Calculated properties

[PBE] AgAs2 (space group Pnnm): average DOS within approximately ±0.2 eV of the Fermi level = 0.255 states/eV per atom
[SevenNet-l3i5 (machine-learned potential)] AgPbAs (space group P42/mmc), at a pressure of 6 GPa: softest optical mode frequency at q = 0 (negative if unstable) = -54.40 cm^-1
[LDA+U] Ti2RuFeO6 (space group R3): magnetic moment = 0.4 μ_B/atom
[r²SCAN] Ir3Al (space group P-3m1), using the Co3Al cell parameters: average DOS within approximately ±0.4 eV of the Fermi level = 0.478 states/eV per atom
[PBE] Ge7Sn (space group Cm) (remark: doubtful: it includes the strain energy of another functional's geometry): heat of formation = 0.1 eV atom⁻¹
[r²SCAN] hcp Ag, uniaxially strained by +1% along [0001] (remark: without LO-TO splitting): maximum zone-center phonon frequency (no LO-TO splitting) = 161 cm^-1
[PBEsol] LiNiOS (space group P3m1): average DOS within approximately ±0.2 eV of the Fermi level = 0.523 states/eV per atom, mean Fermi velocity ⟨vF⟩ = 3.114 10⁵ m/s
[PBE] Ni7Ga2Ge2 (space group P-6m2): a-axis lattice constant = 3.988 Å, unit cell dimension c = 9.961 Å
[PBE] Ba2SI2 (space group Ibam), uniaxially strained by -3% along [010]: calculated band gap = 2.9 eV
[LDA] Ag2AlGaS4 (space group I-4): conduction-band effective mass = 0.17 m₀
[PBEsol] NbMoS3Se, nanosheet, uniaxially strained by +1.5% along a shortest lattice vector: average DOS within approximately ±0.2 eV of the Fermi level = 0.455 states/eV per atom
[PBE] Sc8P3I3 (space group C2/m), uniaxially strained by -1% along [001]: average DOS within approximately ±0.4 eV of the Fermi level = 0.805 states/eV per atom, total energy per atom referenced to zero strain = 0.432 meV/atom, uniaxial normal stress (compression negative) = -0.648 GPa
[PBEsol] half-Heusler MnCoSb (remark: without LO-TO splitting): maximum zone-center phonon frequency (no LO-TO splitting) = 256 cm^-1
[WC] chalcopyrite CdSiAs2, +4.5% biaxial strain parallel to (001): V/N = 24 Å³ per atom
[HSEsol] BaCr2Bi2O (space group P4/mmm): calculated band gap = 0.0 eV
[LDA] rhombohedral graphite (C), C2/m starting geometry (remark: doubtful: so small a gap may close between the k-points): calculated band gap = 0.0 eV [experiment: C (diamond, Fd-3m): band gap 5.5 eV (298 K)]